PBEsol on rescaled r2SCAN geometries run on Al3Hf in I4/mmm, free-standing [100] nanowire (d = 0.47 nm), D022, Al3Hf per repeat unit (4 atoms), T = 300 K, conduction along the nanowire axis (remark: not checked against measurements; functionals differ widely on its moments) finished: Sharvin conductance = 2.74 G₀, G_ballistic/A = 1.22 ×10¹⁵ S/m², bulk-normalized ballistic conductance per area = 2.35, conductivity relative to bulk at the same constant relaxation time = 1.44, ratio of majority-spin to total ballistic conductance = 49 %
rev-vdW-DF2 run on surface reaction SiClF(a) → SiCl(a) + F(a) on the Si termination of HfSi(210) (unit cell axes b < c < a) (remark: not checked against measurements) finished: reaction energy E_rxn, non-interacting separate adsorbates = -0.23 eV
HSE06 run on 4H-silicon carbide, complex of Ti substituting for Si and the H interstitial (Ti_Si–H_i), 4H polytype, charge 0, spin 1/2, on the quasi-cubic site of Si, about Cs symmetry, nucleus: Si with 4 C at 1.88 to 1.91 Å, 3.39 Å from the atom with the most spin (remark: this charge is never the stable one; the isotropic part lacks core polarization) finished: Fermi-contact hyperfine coupling a for silicon-29 = -14.8 MHz, A_dip(²⁹Si) (A∥ = A_iso + 2A_dip) = -0.97 MHz
r2SCAN with HSE06 band edges run on MgZn7Se8 in F-43m, interstitial Ru, an ordered alloy (remark: a lower state may be missing; less sure for a partly filled d or f shell; the host's gap may be too narrow) finished: (2+/+) double donor level above the valence band = 0.98 eV, (2+/+) double donor level below the conduction band = 1.51 eV, (+/0) donor level above the valence band = 1.62 eV, (+/0) donor level below the conduction band = 0.88 eV